r²SCAN run on CoPd3Se4 [#84] finished: largest atomic moment = 1.21 μB, magnetisation = 0.00 T, lead of parallel spins over the best other order = -34 meV per magnetic atom
HSE run on BiOsO4 [#2] finished: largest atomic moment = 1.26 μB, magnetisation = 0.00 T
r2SCAN+rVV10 run on MnCo2As2 [#139] finished: largest atomic moment = 3.71 μB, magnetisation = 0.00 T, size of the spin polarisation at Fermi level = 0.00 %, lead of parallel spins over the best other order = -91.2 meV per magnetic atom
HSE run on ordered Ba0.5Sr0.5La2Re4O12 [#6] finished: largest atomic moment = 1.20 μB, magnetisation = 0.00 T